r2SCAN ΔSCF on r2SCAN+rVV10 geometries predicts that a Ru atom (in C8H10O2Ru; bonded to 6 C, and to 2 W of the surface) of the adsorbed product of the step Ru(dmbd)(CO)3 → Ru(dmbd)(CO)2* + CO* (dmbd = 2,3-dimethylbutadiene) on bare W(110) (coverage 0.88 per nm²) (remark: not checked against measurements; the product may have lower forms; less sure for a transition metal in a compound) has a core-level Ru 3d5/2 binding-energy shift (relative to Ru bonded to 7 C in gaseous Ru(dmbd)(CO)3, after adding the adsorbate-free surface's work function) of -2.16 eV, an initial-state part of the Ru 3d5/2 shift (relative to Ru bonded to 7 C in gaseous Ru(dmbd)(CO)3, after adding the adsorbate-free surface's work function) of 0.45 eV and a final-state (screening) part of the Ru 3d5/2 shift (relative to Ru bonded to 7 C in gaseous Ru(dmbd)(CO)3, after adding the adsorbate-free surface's work function) of -2.61 eV. PBEsol ΔSCF on r2SCAN+rVV10 geometries predicts that a Ru atom (in O3Ru; bonded to 3 O, and to Ge of the surface) of reacted RuO4 (split into O2Ru (on Ge and Si), O (on Si) and O (on Ge and Si)) on Si0.5Ge0.5(100) with Si–OH and Ge–H on every dimer, alternating sides along the dimer row (adsorbate coverage of 0.82 per nm²) (remark: not checked against measurements; one random arrangement of the alloy; other products may be lower; less sure, as electrons probably drifted into a level that the hole pulls down; less sure for a transition metal in a compound) has a core-level Ru 3d5/2 binding-energy shift (relative to Ru bonded to 4 O in gaseous RuO4) of -9.36 eV.